DFT results

crystal; symmetry; system; theory; remark; result
Bi3SbTe6; Cm; sheet, 2 layers; HSE06@PBE; -; valence band maximum below the vacuum level 5.0 eV
AlGaN2; Pca2_1, no. 29; (1 0 0) face, 5.5 Å thick layer; PBE; -; E_vac − E_CBM 3.5 eV
CdZnO2; R3m, no. 160; -; HSE06; -; calculated minimum direct band gap 1.358 eV
W2SeTe3; Pm, no. 6; 2D sheet, thickness of 2 layers; r2SCAN; doubtful; electron work function 4.8 eV